Computed values

Compound & System & Method & Remark & Result \\
\hline
adsorbate-free Si(001)-(2×1) strained biaxially by +3.0% in the surface plane & reaction Ge2H6(g) → GeH3* + GeH3* (dissociative adsorption; the two halves go to facing atoms of two dimer rows) at whichever two nearby dimer atoms give the lowest path (bare Si and bare Si), 2.51 nm² cell & transition-state theory on r2SCAN+rVV10 & this method missed its lab check on barriers; the path was followed in a higher electronic state & log₁₀ of the rate of crossing the barrier from the gas, per free site, in s⁻¹, at p = 1 Torr and T = 400 °C 2.0; log₁₀ of the rate of crossing the barrier from the gas, per free site, in s⁻¹, at p = 1 Torr and T = 600 °C 2.0; log₁₀ of the rate of crossing the barrier from the gas, per free site, in s⁻¹, at p = 1 Torr and T = 800 °C 2.0; log₁₀ of the rate of crossing the barrier from the gas, per free site, in s⁻¹, at p = 1 Torr and T = 1000 °C 2.1; log10(k/s⁻¹) from the adsorbed state at 400 °C 8.1; log10(k/s⁻¹) from the adsorbed state at 600 °C 9.1 \\
amorphous SiO$_{2}$ with a surface OH concentration of 4.1 per nm² & reaction O-SiHMe(OEt)* + H2O → O-SiHMe(OH)* + EtOH (co-reactant's ligand exchange; following O-H* + SiHMe(OEt)2 → O-SiHMe(OEt)* + EtOH; the grafted Si is bonded to one O of the surface), 1.45 nm² cell & transition-state theory on ωB97M-V//r2SCAN+rVV10 & r2SCAN+rVV10 missed its lab check on barriers; one patch of a glass that a learned potential made & log₁₀ of the rate of crossing the barrier from the gas, per free site, in s⁻¹, at p = 1 Torr and T = 100 °C -6.9; log₁₀ of the rate of crossing the barrier from the gas, per free site, in s⁻¹, at p = 1 Torr and T = 200 °C -5.2; log₁₀ of the rate of crossing the barrier from the gas, per free site, in s⁻¹, at p = 1 Torr and T = 300 °C -4.1; log₁₀ of the rate of crossing the barrier from the gas, per free site, in s⁻¹, at p = 1 Torr and T = 400 °C -3.3; log10(k/s⁻¹) from the adsorbed state at 100 °C -1.9; log10(k/s⁻¹) from the adsorbed state at 200 °C 0.9 \\
NH$_{2}$/NH-terminated β-Si$_{3}$N$_{4}$(0001) (6.0 and 6.0 nm⁻², respectively) & etch step (*N)2(*NH)Si(NH2) + HBr(g) → (*N)2(*NH)SiBr + NH3(g) (HBr replacing NH2), 1.50 nm² cell & transition-state theory on r2SCAN+rVV10 & this method missed its lab check on barriers; a higher saddle may lie on the way; the saddle covers only a later part of the step & log10 of the rate per vacant site in s⁻¹ for barrier crossing from the gas phase, 1 Torr and 25 °C -12.2; log10 of the rate per vacant site in s⁻¹ for barrier crossing from the gas phase, 1 Torr and 250 °C -5.8; log10 of the rate per vacant site in s⁻¹ for barrier crossing from the gas phase, 1 Torr and 600 °C -2.4; log10 k$_{forward}$ (s⁻¹) from the initial state, 25 °C -19.3; log10 k$_{forward}$ (s⁻¹) from the initial state, 250 °C -5.4; log10 k$_{forward}$ (s⁻¹) from the initial state, 600 °C 2.1 \\
InF$_{3}$(01-12) slab & ligand transfer F* + BCl3 → Cl* + BFCl2, which hands Cl to a top In atom (originally bonded to 6 F; already with 1 Cl in place of as many F), 1.17 nm² cell & transition-state theory on HSE06-D3(BJ)//r2SCAN+rVV10 & r2SCAN+rVV10 missed its lab check on barriers & log10 of the rate per vacant site in s⁻¹ for barrier crossing from the gas phase, 1 Torr and 350 °C 1.1; log10(k/s⁻¹) from the adsorbed state at 150 °C -0.5; log10(k/s⁻¹) from the adsorbed state at 250 °C 2.0; log10(k/s⁻¹) from the adsorbed state at 350 °C 3.7 \\
otherwise H-covered Si(001)-2×1 & reaction SiCl4(g) → SiCl3* + Cl* (dissociative adsorption; SiCl3 goes to the Ge atom and Cl to the Si atom) at the two atoms of one dimer (bare Si and bare Ge), 2.36 nm² cell & transition-state theory on rev-vdW-DF2//r2SCAN+rVV10 & r2SCAN+rVV10 missed its lab check on barriers & log₁₀ of the rate of crossing the barrier from the gas, per free site, in s⁻¹, at p = 1 Torr and T = 400 °C 1.0; log₁₀ of the rate of crossing the barrier from the gas, per free site, in s⁻¹, at p = 1 Torr and T = 600 °C 1.2; log₁₀ of the rate of crossing the barrier from the gas, per free site, in s⁻¹, at p = 1 Torr and T = 800 °C 1.4; log₁₀ of the rate of crossing the barrier from the gas, per free site, in s⁻¹, at p = 1 Torr and T = 1000 °C 1.5; log10(k/s⁻¹) from the adsorbed state at 400 °C 9.1; log10(k/s⁻¹) from the adsorbed state at 600 °C 9.8 \\
clean (-111) facet of m-HfO$_{2}$ & etch step CHF3(g) → CF2 (near the surface, with no covalent bond to it) + F (on 1 Hf) + H (on 1 O) (CHF3 breaking its C-F bond), 1.31 nm² cell & transition-state theory on HSE06-D3(BJ)//r2SCAN+rVV10 & not checked against measurements; a lower path may exist & log10 of the rate per vacant site in s⁻¹ for barrier crossing from the gas phase, 1 Torr and 25 °C -5.9; log10 of the rate per vacant site in s⁻¹ for barrier crossing from the gas phase, 1 Torr and 250 °C -2.6; log10 of the rate per vacant site in s⁻¹ for barrier crossing from the gas phase, 1 Torr and 600 °C -0.5; log10(k/s⁻¹) from the adsorbed state at 25 °C -3.9; log10(k/s⁻¹) from the adsorbed state at 250 °C 3.4; log10(k/s⁻¹) from the adsorbed state at 600 °C 7.4 \\
bare Si$_{0.25}$Ge$_{0.75}$(001)-2×1 surface & reaction Si2H6(g) → Si2H5* + H* (dissociative adsorption) at the two atoms of one dimer (bare Si and bare Si), 2.51 nm² cell & transition-state theory on r2SCAN+rVV10 & this method missed its lab check on barriers; one random arrangement of the alloy & log₁₀ of the rate of crossing the barrier from the gas, per free site, in s⁻¹, at p = 1 Torr and T = 300 °C 4.3; log₁₀ of the rate of crossing the barrier from the gas, per free site, in s⁻¹, at p = 1 Torr and T = 400 °C 3.9; log₁₀ of the rate of crossing the barrier from the gas, per free site, in s⁻¹, at p = 1 Torr and T = 500 °C 3.6; log10(k/s⁻¹) from the adsorbed state at 300 °C 11.3; log10(k/s⁻¹) from the adsorbed state at 400 °C 11.4; log10(k/s⁻¹) from the adsorbed state at 500 °C 11.5 \\
Cl-covered Ge(111) & reaction SiH4(g) + Cl* → H* + SiH3Cl(g) (exchange with a surface group; the two bonds swap partners) at a surface Ge atom, 1.25 nm² cell & transition-state theory on r2SCAN+rVV10 & not checked against measurements & log₁₀ of the rate of crossing the barrier from the gas, per free site, in s⁻¹, at p = 1 Torr and T = 300 °C -11.7; log₁₀ of the rate of crossing the barrier from the gas, per free site, in s⁻¹, at p = 1 Torr and T = 400 °C -9.5; log₁₀ of the rate of crossing the barrier from the gas, per free site, in s⁻¹, at p = 1 Torr and T = 500 °C -7.9 \\
hydrogen-covered Si(001)-(2×1) surface, apart from the reaction site, with one arsenic atom in the nearest equivalent top-layer site that has no bond to the reaction site & reaction SiH2Cl2(g) → SiH2Cl* + Cl* (dissociative adsorption) at the two atoms of one dimer (bare Si and bare Si), no H on As, 2.36 nm² cell & transition-state theory on rev-vdW-DF2//r2SCAN+rVV10 & r2SCAN+rVV10 missed its lab check on barriers & log₁₀ of the rate of crossing the barrier from the gas, per free site, in s⁻¹, at p = 1 Torr and T = 400 °C 3.0; log₁₀ of the rate of crossing the barrier from the gas, per free site, in s⁻¹, at p = 1 Torr and T = 600 °C 2.7; log₁₀ of the rate of crossing the barrier from the gas, per free site, in s⁻¹, at p = 1 Torr and T = 800 °C 2.5; log₁₀ of the rate of crossing the barrier from the gas, per free site, in s⁻¹, at p = 1 Torr and T = 1000 °C 2.4; log10(k/s⁻¹) from the adsorbed state at 400 °C 11.2; log10(k/s⁻¹) from the adsorbed state at 600 °C 11.3 \\
otherwise H-covered 4H-SiC(000-1) with bilayer steps & reaction PH3(g) → PH2* + H* (dissociative adsorption) at two neighbouring atoms of a step's edge (bare Si and bare Si), 2.62 nm² cell & transition-state theory on ωB97M-V//r2SCAN+rVV10 & r2SCAN+rVV10 missed its lab check on barriers; a barrierless path may exist; a spin crossing wasn't calculated; a structure isn't fully relaxed; its electronic state is in doubt & log₁₀ of the rate of crossing the barrier from the gas, per free site, in s⁻¹, at p = 1 Torr and T = 1100 °C 4.3; log₁₀ of the rate of crossing the barrier from the gas, per free site, in s⁻¹, at p = 1 Torr and T = 1350 °C 4.1; log₁₀ of the rate of crossing the barrier from the gas, per free site, in s⁻¹, at p = 1 Torr and T = 1600 °C 4.0 \\
surface-fluorinated wurtzite ZnO(10-10), θ(F) = 11.9 nm⁻² & ligand transfer F* + GaCl3 → Cl* + GaFCl2, which hands Cl to a top Zn atom (originally bonded to 4 F and 1 O), 1.34 nm² cell & transition-state theory on ωB97M-V//r2SCAN+rVV10 & r2SCAN+rVV10 missed its lab check on barriers; a higher saddle may lie on the way; a lower path may exist; a surface atom is also pulled from its site; the barrier may be largely the molecule's release from another site; the products lie above the transition state; the surface is metastable, as it has a lower form & log10 of the rate per vacant site in s⁻¹ for barrier crossing from the gas phase, 1 Torr and 250 °C 4.5; log10 of the rate per vacant site in s⁻¹ for barrier crossing from the gas phase, 1 Torr and 350 °C 4.0; log10(k/s⁻¹) from the adsorbed state at 150 °C 4.0; log10(k/s⁻¹) from the adsorbed state at 250 °C 5.8; log10(k/s⁻¹) from the adsorbed state at 350 °C 7.1 \\
clean GaAs(001)-β2(2×4) & reaction SiH4(g) → SiH3* + H* (dissociative adsorption; SiH3 goes to the As atom and H to the Ga atom) at a threefold atom at the trench's edge and the dimer atom that it bears (bare Ga and bare As), 2.55 nm² cell & transition-state theory on RPBE//r2SCAN+rVV10 & r2SCAN+rVV10 missed its lab check on barriers & log₁₀ of the rate of crossing the barrier from the gas, per free site, in s⁻¹, at p = 1 Torr and T = 400 °C -6.3; log₁₀ of the rate of crossing the barrier from the gas, per free site, in s⁻¹, at p = 1 Torr and T = 550 °C -4.6; log₁₀ of the rate of crossing the barrier from the gas, per free site, in s⁻¹, at p = 1 Torr and T = 700 °C -3.4 \\
bare Pd(111) surface & etch step HF(g) → F (on 3 Pd) + H (on 3 Pd) (HF breaking its H-F bond), 1.05 nm² cell & transition-state theory on RPBE//r2SCAN+rVV10 & not checked against measurements; its electronic state is in doubt & log10 of the rate per vacant site in s⁻¹ for barrier crossing from the gas phase, 1 Torr and 25 °C -12.4; log10 of the rate per vacant site in s⁻¹ for barrier crossing from the gas phase, 1 Torr and 250 °C -5.6; log10 of the rate per vacant site in s⁻¹ for barrier crossing from the gas phase, 1 Torr and 600 °C -1.9 \\